First-principles data

- Hf<sub>4</sub>Al<sub>2</sub>CN [P-3m1, #164]: PBEsol lowest zone-center optical phonon frequency (negative if imaginary) 56.36 cm-1, ab-plane electron-phonon resistivity at 300 K 21.94 μΩ-cm, phonon-limited resistivity along the c axis at 300 K 28.27 μΩ-cm, EPC constant λ 0.318, conduction-electron mean free path at 300 K 8.392 nm
- yttrium oxytelluride (Y<sub>2</sub>O<sub>2</sub>Te) [I4/mmm, #139], +0.8% axial strain in the [100] direction: HSE06 calculated direct band gap 2.975 eV, energy difference ΔE with respect to the unstrained lattice 0.643 meV per atom, uniaxial stress (tension positive) 1.438 GPa
- SrPb<sub>2</sub>Te<sub>3</sub> [P-3m1, #164]: HSE06 elastic modulus C<sub>13</sub> 29.70 GPa, elastic modulus C<sub>33</sub> 59.80 GPa, elastic modulus C<sub>44</sub> 35.46 GPa, polycrystalline Poisson's ratio ν (Hill average) 0.250, speed of sound (longitudinal, polycrystalline) 3.209 km s⁻¹, v<sub>t</sub> (polycrystal) 1.852 km s⁻¹
- Sr2InO3Cl [P4/nmm]: SCAN+rVV10 average volume per atom 17 Å³/atom